An isolated sheet of InSb2Se in R3m, rhombohedral (2 layers) was studied in rVV10, where its near-Fermi-level density of states (DOS, window half-width ≈ 0.2 eV) equals 0.399 states/eV per atom.

an In3Ni2(11-20) slab in P-3m1, trigonal (6.5 Å film) was studied in DFT (r2SCAN), where its γ_surf equals 1.1 J/m^2.